crystal  symmetry  system  theory  remark  result
Ga7N4P3  R3m  -  HSE  -  formation energy per atom -0.26 eV/atom
Co₃NiSiGe  Pmn2₁  -  PBEsol+DMFT  -  largest paramagnetic-state d-shell local moment at long times 0.377 Bohr magnetons; max. d-shell μ_inst 1.432 Bohr magnetons
Rb2MgMnF6  P4/mmm  Ag substituting for Mg, 1 in 4  optB88-vdW  not the ground state; doubtful: it includes the strain energy of another functional's geometry  energy of substitution 6.28 eV
C15 ZrMo₂  -  -  rev-vdW-DF2  -  electronic density of states near the Fermi level (within about 0.4 eV) 0.652 states/eV per atom